Computed values

| formula | system | method | remark | result |
|---|---|---|---|---|
| (10$\bar{1}$0) face of beta-Si$_{3}$N$_{4}$ carrying 4.5 NH$_{2}$ and 4.5 NH groups per square nanometer | etch step (*N)SiF3 + HF(g) + NH3(g) → *NH + NH3(g) + SiF4(g) (HF breaking the last Si-N back bond, with NH3 as the proton's relay; once the site has reacted with 2 HF; the site also has a dative bond to *NH2), computational cell spanning 1.32 nm² in the surface plane | r2SCAN+rVV10 | - | highest occupied orbital energy of the initial slab on the absolute vacuum scale -4.98 eV; energy of the lowest unoccupied state of the initial slab, referenced to vacuum -0.89 eV; highest occupied energy level of the slab relative to vacuum after the reaction step and removal of any gaseous product -4.80 eV; E$_{LUMO}$ − E$_{vac}$ of the slab (after the step, any gaseous product desorbed) -0.75 eV |
| (101) face of α-cristobalite (SiO$_{2}$) bearing 4.9 single silanols (≡Si–OH) per square nanometre | reaction Sn-O-H* + GaMe3 → Sn-O-GaMe2* + CH4 (next cycle's ligand exchange; following O-H* + SnCl4 → O-SnCl3* + HCl and then O-SnCl3* + H2O → O-SnCl2(OH)* + HCl and then O-SnCl2(OH)* + H2O → O-SnCl(OH)2* + HCl and then O-SnCl(OH)2* + H2O → O-Sn(OH)3* + HCl; the grafted Sn is bonded to one O and one OH of the surface), calculated in a cell of 1.63 square nanometers | r2SCAN+rVV10 | the starting surface has a lower form | highest occupied level of the slab relative to the vacuum level after the reaction and removal of any gaseous product -6.47 eV; E$_{LUMO}$ of the reacted slab vs. vacuum (any gas-phase product removed) -2.83 eV; net change over the step in the simulation cell's out-of-plane dipole (positive outwards, initial surface to final surface, any gas-phase product removed) -0.03 e Å |
| clean InP(110) | reaction Zn(C2H5)2(g) → ZnC2H5* + C2H5* (dissociative adsorption; ZnC2H5 goes to the P atom and C2H5 to the In atom) at two bonded surface atoms (bare In and bare P), 1.47 nm² cell | r2SCAN+rVV10 | its k-points omit Γ, so the gap may be too wide | top of the slab's occupied states referenced to vacuum before the step -5.61 eV; E$_{LUMO}$ of the slab vs. vacuum (before the step) -3.66 eV |
| hydroxylated α-Al$_{2}$O$_{3}$ (0001) with a bridging OH density of 15.3 nm⁻² | reaction O-H* + Al(OMe)3 → O-Al(OMe)2* + MeOH (first ligand exchange), calculated in a cell of 1.37 square nanometers | r2SCAN+rVV10 | - | top of the slab's occupied states referenced to vacuum before the step -5.57 eV; E$_{LUMO}$ of the slab vs. vacuum (before the step) -0.59 eV; change in outward dipole moment per cell from the initial surface to the transition state -0.24 e Å |
| clean AlAs(001)-c(4×4)β | reaction SiH4(g) → SiH3* + H* (dissociative adsorption) at the two atoms of one dimer (bare As and bare As), site on the central dimer of its block, 1.28 nm² cell | r2SCAN+rVV10 | its k-points omit Γ, so the gap may be too wide | top of the slab's occupied states referenced to vacuum before the step -5.33 eV; E$_{LUMO}$ of the slab vs. vacuum (before the step) -4.15 eV |
| monoclinic HfO$_{2}$($\bar{1}$11) hydroxylated to 2.3 terminal OH/nm² and 2.3 bridging OH/nm², with 2.3 H$_{2}$O/nm² | reaction O-H* + MoO2Cl2 → O-MoO2Cl* + HCl (first ligand exchange), calculated in a cell of 1.31 square nanometers | r2SCAN+rVV10 | other bonds change too | highest occupied level of the slab relative to the vacuum level after the reaction and removal of any gaseous product -6.95 eV; E$_{LUMO}$ of the reacted slab vs. vacuum (any gas-phase product removed) -4.21 eV; net change over the step in the simulation cell's out-of-plane dipole (positive outwards, initial surface to final surface, any gas-phase product removed) -0.29 e Å |
| hydroxylated wurtzite ZnO(10-10), with 3.0 terminal OH, 3.0 bridging OH and 3.0 H2O per nm² | etch step *Zn + *OH + HF(g) → *Zn-F + H2O(g) (HF turning OH into H2O), computational cell spanning 1.34 nm² in the surface plane | r2SCAN+rVV10 | - | highest occupied energy level of the slab relative to vacuum after the reaction step and removal of any gaseous product -6.13 eV; E$_{LUMO}$ − E$_{vac}$ of the slab (after the step, any gaseous product desorbed) -4.36 eV; change in perpendicular dipole moment per cell from the starting surface to the end of the step (positive towards the vacuum, any evolved gas removed) -0.21 e Å |
| hydroxylated monoclinic ZrO$_{2}$ ($\bar{1}$11) surface with terminal OH, bridging OH and H$_{2}$O at 2.3, 2.3 and 2.3 nm⁻² | etch step *Zr + *OH + HI(g) → *Zr-I + H2O(g) (HI turning OH into H2O), computational cell spanning 1.33 nm² in the surface plane | r2SCAN+rVV10 | - | highest occupied orbital energy of the initial slab on the absolute vacuum scale -6.65 eV; energy of the lowest unoccupied state of the initial slab, referenced to vacuum -2.17 eV; highest occupied energy level of the slab relative to vacuum after the reaction step and removal of any gaseous product -6.25 eV; E$_{LUMO}$ − E$_{vac}$ of the slab (after the step, any gaseous product desorbed) -2.60 eV |
| diamond(100)-(2×1):H, one H per dimer carbon atom | etch step (*C)2(*CH)CH + HF(g) → (*C)(*CH)CHF + *CH (HF breaking the C-C back bond), computational cell spanning 1.01 nm² in the surface plane | r2SCAN+rVV10 | its k-points omit Γ, so the gap may be too wide | highest occupied orbital energy of the initial slab on the absolute vacuum scale -4.66 eV; energy of the lowest unoccupied state of the initial slab, referenced to vacuum -0.30 eV |
| adsorbate-free GaP(110) | etch step *GaCl + Cl2(g) → *GaCl-Cl + Cl (on 1 P), where Cl is shared with Ga (Cl2 splitting its Cl-Cl bond; once the site has reacted with 1 Cl2), computational cell spanning 1.25 nm² in the surface plane | r2SCAN+rVV10 | its k-points omit Γ, so the gap may be too wide | highest occupied orbital energy of the initial slab on the absolute vacuum scale -6.19 eV; energy of the lowest unoccupied state of the initial slab, referenced to vacuum -4.35 eV |
| hydroxylated bixbyite Y2O3(111), with 3.1 bridging OH per nm² | reaction O-H* + O-Y(MeCp)2* → (O)2Y(MeCp)* + MeCpH (later ligand exchange; following O-H* + Y(MeCp)3 → O-Y(MeCp)2* + MeCpH; the grafted Y is bonded to one O and one OH of the surface), 1.94 nm² cell | r2SCAN+rVV10 | the initial surface has a lower form | top of the slab's occupied states referenced to vacuum before the step -4.97 eV; E$_{LUMO}$ of the slab vs. vacuum (before the step) -1.71 eV |
| Si(100)-(2×1), with one H on each dimer atom | reaction Si-H* + Si(NMe2)4 → Si-Si(NMe2)3* + HNMe2 (ligand exchange on a hydrogen-ended surface), 1.18 nm² cell | r2SCAN+rVV10 | its k-points omit Γ, so the gap may be too wide | top of the slab's occupied states referenced to vacuum before the step -5.26 eV; E$_{LUMO}$ of the slab vs. vacuum (before the step) -3.56 eV; highest occupied level of the slab relative to the vacuum level after the reaction and removal of any gaseous product -4.69 eV; E$_{LUMO}$ of the reacted slab vs. vacuum (any gas-phase product removed) -3.00 eV |
| Si$_{0.5}$Ge$_{0.5}$(100)-2×1 with one H saturating the dangling bond of each dimer atom | etch step (*Ge)(*Si)(*SiH)GeF + HF(g) + H2O(g) → (*Ge)(*Si)GeF2 + *SiH2 + H2O(g) (HF breaking the Ge-Si dimer bond, with H2O as the proton's relay), Ge centre, starting bond lengths Ge–F 1.77 Å, Ge–Si 2.40 Å, Ge–Si 2.46 Å, Ge–Ge 2.44 Å, 2.46 Å bond cleaved, surface area per cell 1.22 nm² | r2SCAN+rVV10 | its k-points omit Γ, so the gap may be too wide; one random arrangement of the alloy | highest occupied orbital energy of the initial slab on the absolute vacuum scale -5.38 eV; energy of the lowest unoccupied state of the initial slab, referenced to vacuum -3.73 eV; highest occupied energy level of the slab relative to vacuum after the reaction step and removal of any gaseous product -5.42 eV |
| (111)-oriented germanium in which every top surface atom carries one H atom | etch step (*Ge)GeF3 + HF(g) + HF(g) → *GeH + GeF4(g) + HF(g) (HF breaking the last Ge-Ge back bond, with a second HF as the proton's relay; once the site has reacted with 2 HF), computational cell spanning 1.25 nm² in the surface plane | r2SCAN+rVV10 | its k-points omit Γ, so the gap may be too wide | highest occupied orbital energy of the initial slab on the absolute vacuum scale -5.45 eV; energy of the lowest unoccupied state of the initial slab, referenced to vacuum -3.98 eV |
| amorphous InGaZnO4 with 6.9 OH per nm² | reaction O-SiMe2(NMe2)* + H2O → O-SiMe2(OH)* + HNMe2 (co-reactant's ligand exchange; following O-H* + SiMe2(NMe2)2 → O-SiMe2(NMe2)* + HNMe2; the grafted Si is bonded to one O of the surface), 1.16 nm² cell | r2SCAN+rVV10 | one patch of a glass that a learned potential made | top of the slab's occupied states referenced to vacuum before the step -5.50 eV; E$_{LUMO}$ of the slab vs. vacuum (before the step) -3.66 eV; highest occupied level of the slab relative to the vacuum level after the reaction and removal of any gaseous product -6.00 eV; E$_{LUMO}$ of the reacted slab vs. vacuum (any gas-phase product removed) -4.20 eV |
| amorphous Si2N2O with 1.7 NH2, 3.4 OH and 3.4 NH per nm² | etch step (*O)Si(OH)3 + H2O(g) + H2O(g) → *OH + H2O(g) + Si(OH)4(g) (H2O breaking the last Si-O back bond, with a second H2O as the proton's relay; once the site has reacted with 2 H2O), at the Si that starts bonded to O at 1.62, O at 1.63, O at 1.63 and O at 1.68 Å, whose 1.68 Å bond breaks, 1.18 nm² cell | r2SCAN+rVV10 | its edge-sharing tetrahedra may be unusually reactive; one patch of a glass that a learned potential made; one site of one small amorphous model; the surface is metastable, as it has a lower form | highest occupied energy level of the slab relative to vacuum after the reaction step and removal of any gaseous product -5.48 eV; E$_{LUMO}$ − E$_{vac}$ of the slab (after the step, any gaseous product desorbed) -1.05 eV; change in perpendicular dipole moment per cell from the starting surface to the end of the step (positive towards the vacuum, any evolved gas removed) -0.01 e Å |